[r2SCAN meta-GGA] the (001) twin boundary in β-Ga2O3: shortest Ga–Ga interatomic distance = 3.04 Å, shortest Ga–O separation = 1.77 Å, shortest O–O interatomic distance = 2.45 Å